Computed values

compound  symmetry  case  functional  remark  result
Sc₅Ag₄Al  P4/mmm  neutral missing Al atom, 40-atom host supercell  r2SCAN+D3(BJ)  -  density of states within about 0.4 eV of the Fermi energy 0.827 states/eV per atom
In2BiTe  Cmcm  (001) surface, 6.1 Å film  HSE06  doubtful: it includes the strain energy of another functional's geometry  surface energy σ 0.14 J/m²